Computed values

Formula, System, Theory, Remark, Energy of the equally strained crystal that it was cut from relative to the bulk monoclinic (P21/c) phase without strain [meV per cation]
free-standing (100) slab of tetragonal (P42/nmc) Hf0.5Zr0.5O2 with 8 cation layers, "Miller indices referred to a 3.6 × 3.6 × 5.2 Å cell, alternating Hf and Zr planes, under +1.5% biaxial strain, clean surfaces", r2SCAN+rVV10, not checked against measurements, 107.5
a free-standing (111) film of 5 cation layers cut from cubic P-43m HfO2, "at +3% biaxial strain, bare, held to its symmetry", one-shot HSE06 on r2SCAN+rVV10 orbitals and geometries, not checked against measurements, 231.7
free-standing (112) slab of tetragonal (P42/nmc) ZrO2 with 8 cation layers, "-3% biaxially strained bare slab, indexed to a 3.6 × 3.6 × 5.2 Å cell", one-shot HSE06 on r2SCAN+rVV10 orbitals and geometries, not checked against measurements, 150.8